SnP2O7 [P-1], (100) slab, top layer 2 O, then O, from the bulk band edges
functional: HSE06 hybrid DFT
electron affinity: 3.95 eV

Ba2CrO5 [C2/m], (001) slab, top layer O, then CrO, from the bulk band edges
functional: r2SCAN meta-GGA
electron affinity: 4.14 eV

Sr3Te2S [P-3m1], (10-10) slab, top layer Sr (out of SrTe), then Te (out of SrTe) and SrS, from the bulk band edges
functional: r²SCAN+rVV10
electron affinity: 0.95 eV

BaGaSbO5 [C2/c], (10-2) slab, top layer 2 O, then BaGaSbO, from the bulk band edges
functional: r2SCAN meta-GGA
electron affinity: 3.44 eV

NH4In(HPO3)2 [P63mc], (10-10) surface, ending in half a plane of H2P2 over O, from the bulk band edges
functional: HSE06 hybrid DFT
electron affinity: 1.28 eV

AlPSe3S [P1], (001) slab, top layer half a plane of P, then 2 Se, from the bulk band edges
functional: r²SCAN+rVV10
electron affinity: 4.51 eV

SrZrO3 [Cmcm], (001) surface, ending in O over Zr2O2, from the bulk band edges
functional: HSE06 hybrid DFT
electron affinity: 1.34 eV

TiSn9O20 [C2/m], (010) slab, top layer 5 O, then TiSn9O10, from the bulk band edges
functional: r2SCAN meta-GGA
electron affinity: 5.94 eV

Cu4CdZnSn2S8 [P-42m], (110) slab, top layer half a plane of Cu4S4, then CdZnSn2S4, from the bulk band edges
functional: r2SCAN meta-GGA
electron affinity: 5.09 eV

Ag3FeF8 [P1], (010) surface, ending in F over F and 2 Ag, from the bulk band edges
functional: HSE06 hybrid DFT
electron affinity: 6.26 eV

SrCrF6 [C2/m], (010) slab, top layer 2 F, then SrCrF2, from the bulk band edges
functional: r²SCAN+U
electron affinity: 7.25 eV

Ir4Ge5 [P-4c2], (100) slab, top layer half a plane of Ge, then Ge and Ge, from the bulk band edges
functional: HSE06 hybrid DFT
electron affinity: 4.18 eV